Computed values

Crystal	Symmetry	System	Method	Remark	Result
Co3NiSi8	C2/m	+1% isotropic strain within the (001) plane	GFN1-xTB (tight binding)	-	mean atomic volume 14 Å3/atom
LaYTi2O6	P4/mmm	-	PET-OMat-S (machine-learned potential)	-	mean atomic volume 12 Å3/atom
SbNbTe4	P-6m2	-	PBE+D3(BJ)	-	calculated density 7.321 g cm⁻³; avg. NN distance rNN 2.912 angstrom; unit cell dimension a 3.711 angstrom; c-axis lattice parameter 13.79 angstrom; mean distance d_avg of the 3 nearest atoms from the Te site 2.912 angstrom
SnGeHf2O8	Cmm2	external pressure of 6 GPa	PBE	-	mean atomic volume 12 Å3/atom
Lu2CoAl8	P4/mmm	external pressure of 6 GPa	PBEsol	-	relative volume variation -5.388 %
Co4GeSi3	R3	external pressure of 16 GPa	GFN1-xTB (tight binding)	without LO-TO splitting	top zone-centre optical mode 485 cm⁻¹
SnGe7Se8	Cm	-1% uniaxial deformation along [100]	rev-vdW-DF2	-	unit cell dimension a 8.756 angstrom; cell length b 7.881 angstrom; c-axis lattice parameter 11.09 angstrom; calculated density 5.465 g cm⁻³; avg. NN distance rNN 2.599 angstrom; minimum distance from Sn to its nearest neighbors 2.800 angstrom
Sc2CuGa8	P4/mmm	fixed Lu2CuGa8 cell	PBEsol	-	computed energy band gap 0.0 eV